compound, space group, theory, frequency of the lowest Γ-point optical mode (negative values denote imaginary frequencies) [cm⁻¹]
YAgS2 (yttrium silver sulfide), C2/m, GGA-PBEsol, 56.76